Calculated properties

HSE06 ΔSCF gives a Si atom (bonded to 4 O at 1.58 to 1.61 Å; 5.4 Å into the amorphous SiO2 from the interface) in a stack of SiO2 layer on the (1-100) surface of GaN (remark: atoms' shifts narrowly missed their lab check; one small model of the interface; the frozen core made Si's shifts 12% too large in test molecules) a core-level Si 2p binding-energy shift (relative to the mean line inside the amorphous SiO2) of -0.20 eV.